Task: estimate the r²SCAN result for cubic RbSrTiRuO6 (space group F-43m, no. 216).
Answer: formation energy from the elements -2.37 eV/atom

Task: estimate the r²SCANh result for orthorhombic Na3AgS2 (space group Ibam, no. 72).
Answer: calculated band gap 3.28 eV